Calculated properties

crystal & space group & functional & result \\
\hline
LaCu4Si3 & P4/mmm, no. 123 & r2SCAN & average La Bader charge 1.48 e; average Cu Bader charge -0.14 e; average Si Bader charge -0.30 e \\
Y4Ag2GaAl & R-3m, no. 166 & r2SCAN & interband contribution to ε2 at 0.5 eV 39; interband contribution to ε2 at 0.75 eV 42; interband contribution to ε2 at 1 eV 19; interband contribution to ε2 at 1.25 eV 23; interband contribution to ε2 at 1.5 eV 23; interband contribution to ε2 at 2 eV 15 \\